Calculated properties

According to r2SCAN+rVV10, the reaction O-[C5H13O2Si]* + HfCl4 → O-HfCl3* + [C5H13O2Si]Cl at a full inhibitor layer of trimethoxy(propyl)silane (bound by Si(nPr)(OMe)3 + H* → SiC5H13O2* + CH4O; 1.6 per nm²) on amorphous Ta2O5 with 4.7×10¹⁴ OH/cm² (1.27 nm² cell) (remark: one patch of a glass that a learned potential made; the slab has a lower form) has a TS bond length of the reacting Si–Cl pair of 2.15 Å, a TS bond length of the reacting Hf–O pair of 2.05 Å, a TS bond length of the reacting Si–O pair of 1.86 Å and a TS bond length of the reacting Hf–Cl pair of 3.19 Å.